{"formula": "AgRuTe4", "sg": "P2/m", "xc": "DFT-r2SCAN", "density [g/cm³]": 7.30, "energy above competing phases [meV/atom]": 106, "cohesive energy [eV/atom]": 3.16, "states at Fermi level [per eV per atom]": 0.41}
{"formula": "In7OsAs8S32", "sg": "C2", "xc": "DFT-r2SCAN", "density [g/cm³]": 3.45, "energy above competing phases [meV/atom]": 122, "cohesive energy [eV/atom]": 3.22}
{"formula": "rhombohedral Bi₂FeGaO₆", "sg": "R3", "xc": "r2SCAN+U", "density [g/cm³]": 8.58}
{"formula": "tetragonal Sc₂SiS", "sg": "I4₁/amd", "xc": "DFT-r2SCAN", "density [g/cm³]": 3.25, "energy above competing phases [meV/atom]": 62, "cohesive energy [eV/atom]": 5.36, "states at Fermi level [per eV per atom]": 0.18}
{"formula": "cubic Ho₃Co₄Ga₄", "sg": "I-43m", "xc": "revTPSS", "density [g/cm³]": 9.13, "states at Fermi level [per eV per atom]": 0.76}
{"formula": "orthorhombic ScTi₂Sn", "sg": "Cmcm", "case": "no spin", "xc": "r2SCAN+rVV10", "density [g/cm³]": 5.60, "cohesive energy [eV/atom]": 4.73, "states at Fermi level [per eV per atom]": 0.921}
{"formula": "monoclinic InGaAl₂O₆", "sg": "Cm", "xc": "DFT-r2SCAN", "density [g/cm³]": 5.15, "energy above competing phases [meV/atom]": 65, "cohesive energy [eV/atom]": 5.52}
{"formula": "Pt15AgSi8", "sg": "I-4m2", "xc": "DFT-r2SCAN", "density [g/cm³]": 14.47, "energy above competing phases [meV/atom]": 37, "cohesive energy [eV/atom]": 5.92, "states at Fermi level [per eV per atom]": 0.23}
{"formula": "monoclinic RbAgS₃", "sg": "C2/c", "xc": "DFT-r2SCAN", "density [g/cm³]": 3.53, "energy above competing phases [meV/atom]": 48, "cohesive energy [eV/atom]": 3.00}
{"formula": "monoclinic Bi₃SbTe₆", "sg": "P2₁/m", "xc": "DFT-r2SCAN", "density [g/cm³]": 6.78, "energy above competing phases [meV/atom]": 37, "cohesive energy [eV/atom]": 2.50}
{"formula": "Zr2Pd", "sg": "I4/mcm", "xc": "DFT-r2SCAN", "density [g/cm³]": 7.93, "energy above competing phases [meV/atom]": 14, "cohesive energy [eV/atom]": 5.63, "states at Fermi level [per eV per atom]": 1.04, "lab value": "Zr2Pd (amorphous): density 7.84 g/cm³ (melt-spun metallic glass, nominal composition)"}
{"formula": "triclinic Bi₁₂MnIn₃O₂₈", "sg": "P1", "xc": "r2SCANh", "density [g/cm³]": 8.86, "energy above competing phases [meV/atom]": 60}